- Ti2NbP (Cmcm): DFT (PBEsol) transverse speed of sound in a polycrystal 3.902 km/s, elastic Debye temperature 523.0 K